crystal; system; functional; remark; ⁶⁷Zn quadrupolar coupling constant C_Q [MHz]; asymmetry η_Q of the quadrupole coupling tensor
non-crystalline InGaZnO₄; "Zn atom (bonded to 5 O; 2.81 Å from the defect) at an O vacancy holding two H (charge 0; as two H on metals; the missing O was bonded to 3 In and 1 Zn; nearest metals Zn at 1.9 Å, In at 2.2 Å, In at 2.2 Å, In at 2.3 Å and Zn at 3.0 Å)"; r²SCAN; "such values missed their lab check; a learned potential made the glass"; 23.7; 0.50